crystal & space group & method & result \\
\hline
HfV$_{4}$O$_{6}$ & Pnma & r2SCAN+U & B$_{0}$ 165 GPa \\
BiNiO$_{2}$F & P4mm & HSE & calculated band gap 1.94 eV \\
Ti2TcO6 & Pnnm & HSE & calculated band gap 2.45 eV \\
Al$_{2}$HfN$_{3}$ & P3m1 & r²SCAN & ρ$_{calc}$ 6.96 g/cc; signed distance to the hull of all other phases (positive above) 24 meV/atom; cohesive energy E$_{c}$ 6.35 eV/atom; density of states at the Fermi energy 0.06 per eV per atom \\